Simulation summary

With HSE, we obtain for technetium replacing silicon in β-Si₃N₄ (spin state with total moment 1 μB for defect charge -2 and 0 μB for defect charge -3, metastable form of the defect at charge -3) (remark: one charge is never the lowest (negative U); a lower electronic state was found; such barriers missed their lab check, and real ones can be far lower) a classical electron capture barrier at charge -2 from the configuration coordinate diagram of 0.20 eV and a Marcus electron-capture barrier, q = -2 of 0.18 eV.